Simulation summary

- a-Si3N4 with 4.3 NH2/nm² and 4.3 NH/nm², N atom (bonded to 2 C and Mo; 1.8 Å above the adsorbate-free surface's top heavy atom) of intact adsorbed Mo(NMe2)4, adsorbate coverage of 0.86 per nm²: HSE06 ΔSCF on r2SCAN+rVV10 geometries (remark: its lab check passed, but had no case like this; one small patch, and a learned potential made the glass; the surface is metastable, as it has a lower form; partly dissociated, with a bond stretched by over 18%; a bond of the surface opens) binding energy Eb of the nitrogen 1s level with respect to the vacuum level of the surface without adsorbates (calibrated to one measured line) 402.62 eV, nitrogen 1s core-electron binding energy shift (ΔCEBE) from the same level in the substrate 1.54 eV
- OH-terminated amorphous SiO2 (4.1 OH nm⁻²), N atom (in C3H10N, which has no bond to the surface; bonded to H and 3 C; donating an H bond to O) of reacted NMe3 (turned into C3H10N (with H from the slab, with no bond to the surface)), adsorbate coverage of 0.69 per nm²: PBEsol ΔSCF on r2SCAN+rVV10 geometries (remark: its lab check passed, but had no case like this; one small patch, and a learned potential made the glass; the surface is metastable, as it has a lower form; other products may be lower) binding energy Eb of the nitrogen 1s level with respect to the vacuum level of the surface without adsorbates (calibrated to one measured line) 407.48 eV
- Si(100)-(2×1), with one NH2 and one H on each dimer, and every NH2 on the same side of the row, surface N atom (bonded to 2 H, and to Si of the adsorbate; donating an H bond to Cl, donating an H bond to N; 1.4 Å above the adsorbate-free surface's top heavy atom) beside reacted SiH2Cl2 (split into ClH4NSi (with NH2 from the slab, with no bond to the surface) and Cl (on Si)), coverage 0.85 per nm²: PBEsol ΔSCF on r2SCAN+rVV10 geometries (remark: its lab check passed, but had no case like this; other products may be lower) binding energy Eb of the nitrogen 1s level with respect to the vacuum level of the surface without adsorbates (calibrated to one measured line) 402.71 eV
- a-HfO2 on a-In2O3, added N atom (bonded to 1 H at 1.02 Å, 2 In at 2.07 to 2.10 Å and 1 Hf at 2.25 Å; 0.7 Å into the amorphous In2O3 from the interface) at an O vacancy with added NH (charge 0; 1.0 Å into the amorphous In2O3 from the interface) in a stack: r2SCAN ΔSCF on HSE06 geometries (remark: atoms' shifts narrowly missed their lab check; one small model of the interface) EB(N 1s) with respect to the VBM of a-In2O3, calibrated with a single experimental peak 394.93 eV
- Mo(110) with one threefold-site O atom per two top-layer Mo atoms (2×1 periodicity), N atom (bonded to 2 C and Sn; one of 2 alike) of intact adsorbed Sn(NMe2)4, adsorbate coverage of 0.89 per nm²: PBEsol ΔSCF on r2SCAN+rVV10 geometries (remark: its lab check passed, but had no case like this; the hole is probably overscreened in this small cell) N 1s binding energy (referenced to the Fermi level, calibrated to one measured line) 398.04 eV
- bare Ru(0001), N atom (in C8H20N2Si; bonded to H, C and Si, and to Ru of the surface) of reacted SiH2(NHtBu)2 (split into C8H21N2Si (on Ru) and H (on Ru)), coverage 0.63 per nm²: r2SCAN ΔSCF on r2SCAN+rVV10 geometries (remark: its lab check passed, but had no case like this; other products may be lower) N 1s binding energy (referenced to the Fermi level, calibrated to one measured line) 398.48 eV
- nitrided GeO2 on Ge(001), N atom (bonded to 3 Ge at 1.84 to 1.89 Å; 0.7 Å into the amorphous GeO2 from the interface) in a stack: PBEsol ΔSCF on HSE06 geometries (remark: atoms' shifts narrowly missed their lab check; one small model of the interface) N 1s BE (vs. Ge VBM, calibrated to one measured peak) 398.00 eV
- clean (10-10) surface of AlN, N atom (in C4H13N2Si; bonded to 2 C and Si, and to Al of the surface) of reacted SiH(NMe2)3 (split into C4H13N2Si (on Al and N) and C2H6N (on Al)), adsorbate coverage of 1.08 per nm²: PBEsol ΔSCF on r2SCAN+rVV10 geometries (remark: its lab check passed, but had no case like this; other products may be lower) binding energy Eb of the nitrogen 1s level with respect to the vacuum level of the surface without adsorbates (calibrated to one measured line) 404.45 eV, nitrogen 1s core-electron binding energy shift (ΔCEBE) from the same level in the substrate 3.10 eV
- hydroxylated (-111) surface of monoclinic HfO2 with 2.3 terminal and 2.3 bridging OH groups per nm², N atom (in C4H13HfN2O; bonded to 2 C and Hf, and to Hf of the surface; one of 2 alike) of the adsorbed product of the step O-Hf(NMe2)3* + H2O → O-Hf(NMe2)2(OH)* + HNMe2 (earlier: Hf(NMe2)4 binds at O-H and loses NMe2 as HNMe2), adsorbate coverage of 0.76 per nm²: r2SCAN ΔSCF on r2SCAN+rVV10 geometries (remark: its lab check passed, but had no case like this; the product may have lower forms) binding energy Eb of the nitrogen 1s level with respect to the vacuum level of the surface without adsorbates (calibrated to one measured line) 403.16 eV
- bare a-InGaZnO4, N atom (in C6H18N3Ti; bonded to 2 C and Ti, and to Zn of the surface; one of 2 alike) of reacted Ti(NMe2)4 (split into C6H18N3Ti (on O and Zn) and C2H6N (on Ga)), adsorbate coverage of 0.86 per nm²: PBEsol ΔSCF on r2SCAN+rVV10 geometries (remark: its lab check passed, but had no case like this; one small patch, and a learned potential made the glass; other products may be lower) binding energy Eb of the nitrogen 1s level with respect to the vacuum level of the surface without adsorbates (calibrated to one measured line) 404.74 eV
- clean (110) surface of RuAl, N atom (bonded to 2 C and Si) of intact adsorbed SiH(NMe2)3, adsorbate coverage of 1.00 per nm²: PBEsol ΔSCF on r2SCAN+rVV10 geometries (remark: its lab check passed, but had no case like this; at best metastable, as a reacted form is lower; the hole is probably overscreened in this small cell; a charge-transfer final state, so the main line may lie higher) N 1s binding energy (referenced to the Fermi level, calibrated to one measured line) 399.74 eV
- m-ZrO2(010) with TiN(001) top and bottom electrodes and 5.5 additional O atoms per nm², N atom (bonded to 4 Ti at 1.98 to 2.18 Å; 2.2 Å from the defect's centre; in the electrode's outer plane) at a Ti vacancy (in the electrode's outer plane) in a stack: PBEsol ΔSCF on r2SCAN geometries (remark: atoms' shifts narrowly missed their lab check; one small model of the interface; includes a wider rearrangement of the stack; atoms move off their sites) N 1s binding energy relative to the Fermi level, calibrated to one measured line 396.22 eV, N 1s core-level shift relative to the mean binding energy inside the defect-free electrode -1.17 eV, N 1s ΔBE (initial-state part, ref. mean BE inside the electrode without the defect) -1.16 eV, screening contribution to the N 1s binding-energy shift, referenced to the average inside the electrode of the defect-free stack -0.01 eV
- clean Si-Co-Si trilayer-terminated CoSi2(111), N atom (in C2H6N; bonded to 2 C, and to Si of the surface) of reacted Ta(NMe2)5 (split into C8H24N4Ta (on Co and Si) and C2H6N (on Si)), adsorbate coverage of 0.91 per nm²: PBEsol ΔSCF on r2SCAN+rVV10 geometries (remark: its lab check passed, but had no case like this; other products may be lower) N 1s binding energy (referenced to the Fermi level, calibrated to one measured line) 398.20 eV
- bare TiN(100), surface N atom (bonded to 5 Ti, and to Hf of the adsorbate; 0.2 Å above the adsorbate-free surface's top heavy atom) beside intact adsorbed HfI4, coverage 0.86 per nm²: RPBE ΔSCF on r2SCAN+rVV10 geometries (remark: its lab check passed, but had no case like this) N 1s binding energy (referenced to the Fermi level, calibrated to one measured line) 397.62 eV, nitrogen 1s core-electron binding energy shift (ΔCEBE) from the same level in the substrate 0.40 eV
- gaseous benzotriazole, N atom (bonded to 2 N), isolated-molecule calculation: r2SCAN ΔSCF on r2SCAN+rVV10 geometries binding energy Eb of the nitrogen 1s level with respect to the vacuum level on a scale anchored to one measured peak 406.16 eV, shift in N 1s core ionisation energy relative to nitrogen attached to 3 H in NH3 gas 0.64 eV, N 1s BE shift, initial-state part (reference: N bonded to 3 H in gas-phase NH3) 2.53 eV, N 1s final-state shift (screening part only) vs. N bonded to 3 H in NH3(g) -1.89 eV
- OH-terminated amorphous Al2O3 (7.2 OH nm⁻²), N atom (bonded to 2 H and C, and to Al of the surface) of intact adsorbed aniline, adsorbate coverage of 0.90 per nm²: r2SCAN ΔSCF on r2SCAN+rVV10 geometries (remark: one small patch, and a learned potential made the glass; the surface is metastable, as it has a lower form) binding energy Eb of the nitrogen 1s level with respect to the vacuum level of the surface without adsorbates (calibrated to one measured line) 406.16 eV
- θ-TaN(0001), with a full layer of NH in the places of the next N, surface N atom (bonded to 6 Ta; 2.7 Å below the surface's top heavy atom; one of 12 alike): r2SCAN ΔSCF on r2SCAN+rVV10 geometries (remark: its lab check passed, but had no case like this; an idealized termination; the slab is probably too thin, so it may be 0.4 eV off) N 1s binding energy (referenced to the Fermi level, calibrated to one measured line) 397.08 eV, nitrogen 1s core-electron binding energy shift (ΔCEBE) from the same level in the substrate -0.82 eV, initial-state N 1s chemical shift referenced to the substrate signal -0.64 eV, final-state (screening) contribution to the N 1s binding energy shift from the substrate line -0.18 eV
- bare W(110), N atom (bonded to 2 C, and to 2 W of the surface) of intact adsorbed imidazole, coverage 0.88 per nm²: PBEsol ΔSCF on r2SCAN+rVV10 geometries (remark: its lab check passed, but had no case like this) N 1s binding energy (referenced to the Fermi level, calibrated to one measured line) 398.83 eV